- Sc3In2AlN6 [C2/m], (100) surface, 9.5 Å film: revPBE (remark: doubtful: it includes the strain energy of another functional's geometry) surface energy 1.73 J/m2
- NbAl12(001) [Im-3], 3.8 Å thick: PET-MAD-S 1.6 (machine-learned potential) surface energy 1.26 J/m2
- fcc Al(110), 5.7 Å thick: vdW-DF-cx surface energy 1.17 J/m2; vs experiment: Al (Fm-3m): mean surface energy = 1.1 J/m² (300 K, approximate)
- WMoN2 [P3m1], (11-20) surface, 4.4 Å film: DFT (PBE) surface energy 1.29 J/m2
- MgGeO3(100) [C2/m], 12.4 Å thick: DFT (PBEsol) surface energy 0.36 J/m2
- ilmenite CdSnO3(0001) [R-3], 15.0 Å thick: MACE-MPA-0 (machine-learned potential) surface energy 0.63 J/m2
- MgCdZnTe3(11-20) [P3m1], 6.8 Å thick: PET-OMat-S (machine-learned potential) surface energy 0.25 J/m2
- η-AuSn4(001) [Ccce], 9.8 Å thick: DFT (PBE) surface energy 0.42 J/m2
- B2 MgAu(110) [Pm-3m], 9.2 Å thick: DFT (PBEsol) surface energy 0.98 J/m2
- LiMoC2(11-20) [R-3m], 9.2 Å thick: r2SCAN+rVV10 (remark: doubtful: it includes the strain energy of another functional's geometry) surface energy 1.29 J/m2
- FeBC [P63mc], (10-10) surface, 9.4 Å film: DFT (PBEsol) (remark: doubtful: it includes the strain energy of another functional's geometry) surface energy 2.48 J/m2
- ordered PbS0.5Se0.5(110) [P4mm], 12.3 Å thick: PET-OMAD-S (machine-learned potential) surface energy 0.20 J/m2
- Ga2AlP3(100) [I-4m2], 7.7 Å thick: PBE+D3 (remark: doubtful: it includes the strain energy of another functional's geometry) surface energy 1.01 J/m2
- Zr2CN(110) [P4/mmm], 7.0 Å thick: DFT (PBE) surface energy 1.46 J/m2
- CdZn3O4 [P3m1], (11-20) surface, 4.9 Å film: DFT (PBEsol) surface energy 0.93 J/m2
- PbSeO3(001) [P2_1/m], 6.4 Å thick: DFT (PBEsol) (remark: doubtful: it includes the strain energy of another functional's geometry) surface energy 0.18 J/m2
- MgHfN2 [I-42d], (110) surface, 6.9 Å film: PET-OMAD-S (machine-learned potential) surface energy 1.81 J/m2
- NiAl6(11-20) [R-3m], 4.2 Å thick: DFT (PBEsol) surface energy 1.33 J/m2
- Hf5CN4(110) [I4/m], 5.1 Å thick: PET-OMAD-S (machine-learned potential) surface energy 2.23 J/m2
- bcc Fe(001) [Im-3m], 4.2 Å thick: EAM (force field) surface energy 2.47 J/m2; vs experiment: Fe (Im-3m): mean surface energy = 1.95 J/m²
- CoNiCu(11-20) [P3m1], 3.7 Å thick: DFT (PBEsol) surface energy 2.46 J/m2
- NbC(0001) [P6_3/mmc], 6.7 Å thick: revPBE (remark: doubtful: it includes the strain energy of another functional's geometry) surface energy 1.47 J/m2; vs experiment: NbC (Fm-3m): mean surface energy = 2.35 J/m²
- orthorhombic PdS2(010), 5.6 Å thick: DFT (PBE) (remark: doubtful: it includes the strain energy of another functional's geometry) surface energy 0.32 J/m2
- ScNb2VB4 [Amm2], (010) surface, 6.6 Å film: DFT (PBE) surface energy 3.14 J/m2
- CoRhAl(11-20) [P3m1], 6.7 Å thick: revPBE (remark: doubtful: it includes the strain energy of another functional's geometry) surface energy 1.70 J/m2
- wurtzite HgTe(10-10), 4.0 Å thick: DFT (PBEsol) surface energy 0.15 J/m2
- wurtzite CdTe(10-10), 16.2 Å thick: DFT (PBE) surface energy 0.18 J/m2
- Nb2SiC(110) [P4/mmm], 9.7 Å thick: PET-OMAD-S (machine-learned potential) surface energy 0.48 J/m2
- AlCu(100) [C2/m], 3.8 Å thick: r2SCAN meta-GGA surface energy 1.40 J/m2
- InGaPAs(11-20) [R3m], 12.4 Å thick: PBEsol+D3(BJ) (remark: doubtful: it includes the strain energy of another functional's geometry) surface energy 0.94 J/m2
- Cs2InAlBr4Cl2(100) [I4/mmm], 15.8 Å thick: MACE-MPA-0 (machine-learned potential) (remark: doubtful: the cells may differ in a second way, such as a distortion that only some of them made, so their differences needn't come from the stated change) surface energy -0.01 J/m2
- Mn3Ir [P63/mmc], (0001) surface, 4.0 Å film: DFT (PBE) (remark: doubtful) surface energy 2.53 J/m2